{"formula": "bare Ru(0001) slab", "case": "(cyclopentadienyl)tris(dimethylamido)hafnium adsorbed on a full inhibitor layer of methanesulfonic acid (bound by MeSO3H → CH3SO3* + ½ H2; 5.7 per nm²), 1.57 nm² cell", "xc": "r²SCAN+rVV10", "shortest distance from the molecule's H to an inhibitor's O [Å]": 2.36, "height of the precursor's Hf relative to the undisturbed layer's topmost non-H atom [Å]": 3.8, "Q_Bader(adsorbate) [e]": 0.01}